[r2SCAN] Hf2ZrS4Se2, sheet, +0.8% uniaxial strain along a shortest lattice vector: theoretical minimum vertical band gap = 1.426 eV
[PBE+D3(BJ)] SnSTe (space group P3m1, No. 156): DOS within ~0.4 eV of E_F = 0.388 states/eV per atom